Calculated properties

orthorhombic Hg₆Cd₂Sr in Immm, #71 was studied in HSE06, where its density of states within about 0.2 eV of the Fermi level equals 0.308 states/eV per atom.
Within PBEsol, orthorhombic RhNb₂ in Fmmm, #69 is found to have a density of states within about 0.2 eV of the Fermi level of 0.983 states/eV per atom, a mean Fermi velocity of 4.354 10⁵ m/s, a shear modulus (Hill average) of 56.63 GPa, a Young's modulus (Hill average) of 156.2 GPa, a Poisson's ratio (Hill average) of 0.379 and a longitudinal speed of sound in a polycrystal of 5.426 km/s.
Ca6Ga2O in Fm-3m was studied in AM05, where its density of states within about 0.2 eV of the Fermi level equals 1.082 states/eV per atom.
hexagonal GaCuHf in P6̄2m, #189 was studied in r2SCAN, where its density of states within about 0.2 eV of the Fermi level equals 0.256 states/eV per atom, its shear modulus (Hill average) equals 85.21 GPa, its Young's modulus (Hill average) equals 213.8 GPa, its elastic constant C11 equals 251.4 GPa, its elastic constant C12 equals 81.86 GPa and its elastic constant C13 equals 106.5 GPa.
trigonal Ag₂AuPd in P3̄m1, #164 was studied in r2SCAN, where its density of states within about 0.2 eV of the Fermi level equals 0.284 states/eV per atom and its mean Fermi velocity equals 8.170 10⁵ m/s.
Within LAK, tetragonal ReCrO₆ in P4/mmm, #123 (on the lattice of CrMoO6) is found to have a density of states within about 0.2 eV of the Fermi level of 0.309 states/eV per atom.
Within BEEF-vdW, tetragonal CoIrHf₆ in I4/mmm, #139 is found to have a density of states within about 0.2 eV of the Fermi level of 0.956 states/eV per atom, a spin polarisation near the Fermi level of -8.90 % and a largest spin moment on one atom of 1.063 μB.
hexagonal AuCaAs in P6̄m2, #187 (+2.4% uniaxial strain along [1-100]) was studied in r2SCAN, where its density of states within about 0.2 eV of the Fermi level equals 0.226 states/eV per atom, its mean Fermi velocity equals 4.281 10⁵ m/s, its energy relative to the unstrained cell equals 3.502 meV/atom and its uniaxial stress, positive in tension equals 2.019 GPa.
orthorhombic molybdenum diarsenide (MoAs₂) in Cmc2₁, #36 (-2% biaxial strain in the (001) plane) was studied in SCAN, where its density of states within about 0.2 eV of the Fermi level equals 0.154 states/eV per atom.
Within BEEF-vdW, tetragonal PdMoTiTa in P4mm, #99 (+4.5% shear strain between [100] and [001]) is found to have a density of states within about 0.2 eV of the Fermi level of 0.823 states/eV per atom, a mean Fermi velocity of 3.321 10⁵ m/s, an energy relative to the unstrained cell of 6.163 meV/atom and a shear stress of 2.665 GPa.
tetragonal Ni₃Co₃FeMn in P4mm, #99 was studied in SCAN, where its density of states within about 0.2 eV of the Fermi level equals 0.641 states/eV per atom, its spin polarisation near the Fermi level equals -53.39 % and its largest spin moment on one atom equals 3.360 μB.
SnGe in C2/m was studied in revTPSS, where its density of states within about 0.2 eV of the Fermi level equals 0.445 states/eV per atom.